Simulation summary

formula & space group & theory & remark & calculated maximum bandgap in the neighbourhood of the Fermi energy [eV] & calculated HOMO-LUMO gap [eV] \\
\hline
trigonal BiGaCsH & P3m1 & HISS & doubtful & 0.610 & 0.610 \\